First-principles data

[r2SCAN] IrCuSrO₅ in No. 15: density of states at the Fermi level with spin-orbit coupling = 0.28 per eV per atom
[r2SCAN] Sn₄Rh₃MnLa₂ in No. 115: density of states at the Fermi level with spin-orbit coupling = 0.59 per eV per atom
[r2SCAN] Sc4SiCBi in Cmcm: density of states at the Fermi level with spin-orbit coupling = 0.70 per eV per atom
[r2SCAN] Os₃Ru₃W₂ in No. 6: density of states at the Fermi level with spin-orbit coupling = 0.92 per eV per atom, cohesive energy with SOC = 7.17 eV/atom
[r2SCAN] Hg₂Na in No. 191: density of states at the Fermi level with spin-orbit coupling = 0.36 per eV per atom
[r2SCAN] Y166 (YMn₆Sn₆) in No. 191: density of states at the Fermi level with spin-orbit coupling = 0.63 per eV per atom
[r²SCAN+rVV10] KTlAsSe3 in Pmmn: density of states at the Fermi level with spin-orbit coupling = 0.08 per eV per atom
[r²SCAN+rVV10] Bi₂Cu₂Ba in No. 129: density of states at the Fermi level with spin-orbit coupling = 0.29 per eV per atom
[r2SCAN] AuCuSr in No. 187: density of states at the Fermi level with spin-orbit coupling = 0.40 per eV per atom
[r2SCAN] GaAuAgMg₂ in No. 11: density of states at the Fermi level with spin-orbit coupling = 0.27 per eV per atom
[r2SCAN] Cu₂PtFe in No. 119: density of states at the Fermi level with spin-orbit coupling = 0.48 per eV per atom, cohesive energy with SOC = 4.51 eV/atom
[r2SCAN] Ru₃Ta in No. 44: density of states at the Fermi level with spin-orbit coupling = 0.61 per eV per atom, cohesive energy with SOC = 6.62 eV/atom
[r2SCAN] Zn₃AuHf₄ in No. 25: density of states at the Fermi level with spin-orbit coupling = 0.71 per eV per atom
[r2SCAN] GaIr₄Y₂Si₃ in No. 115: density of states at the Fermi level with spin-orbit coupling = 0.46 per eV per atom
[r2SCAN] IrRh₃Y₂Si₄ in No. 115: density of states at the Fermi level with spin-orbit coupling = 0.53 per eV per atom, cohesive energy with SOC = 6.01 eV/atom
[r2SCAN] Sn₃IrLa₃ in No. 12: density of states at the Fermi level with spin-orbit coupling = 0.61 per eV per atom